{"formula": "hafnium zirconate", "sg": "Pc, #7", "case": "C-on-O substitution paired with an Y-on-Zr substitution, polar orthorhombic phase, Hf and Zr in alternate (001) planes, charge 0, spin 1/2, on the O site with 2 Hf and 1 Zr at a mean 2.11 Å, about C1 symmetry, nucleus: Y with 7 O at 2.16 to 2.99 Å and 1 C at 2.52 Å, part of the defect, 2.52 Å from the atom with the most spin", "xc": "PBEsol on HSE06 geometries", "remark": "this charge is never the stable one", "N↑ − N↓ in the atom's Voronoi cell [electrons]": 0.050}
{"formula": "hafnium dioxide", "sg": "Pca21, #29", "case": "F-on-O substitution paired with an O vacancy, charge 0, spin 1/2, on the O site with 3 Hf at a mean 2.10 Å and the O site with 4 Hf at a mean 2.18 Å, about C1 symmetry, nucleus: Hf with 6 O at 2.03 to 2.23 Å, 3.35 Å from the atom with the most spin", "xc": "DD-PBE0 on HSE06 geometries", "remark": "the electron may be partly the host's own", "N↑ − N↓ in the atom's Voronoi cell [electrons]": 0.129}
{"formula": "4H-carborundum", "case": "Be-on-Si substitution paired with an O interstitial, 4H polytype, charge -1, spin 1/2, on the quasi-cubic site of Si, about Cs symmetry, nucleus: Si with 1 O at 1.67 Å and 3 C at 1.83 to 1.87 Å, 2.49 Å from the atom with the most spin", "xc": "r2SCAN on HSE06 geometries", "N↑ − N↓ in the atom's Voronoi cell [electrons]": 0.014}